Calculated properties

gaseous Mo(EtCp)(CO)(NO)⁺, doublet, cation of: carbonyl(ethylcyclopentadienyl)(nitrosyl)molybdenum
functional: ωB97X-D3(BJ)
Mo partial atomic charge (Hirshfeld): 0.53 e
Hirshfeld charge on the EtCp ligand: 0.43 e
total Hirshfeld charge of the carbon monoxide ligand: 0.11 e
Hirshfeld charge on the nitrosyl ligand: -0.07 e
Hirshfeld spin density on Mo: 1.00
Hirshfeld spin population on the ethylcyclopentadienyl ligand: 0.14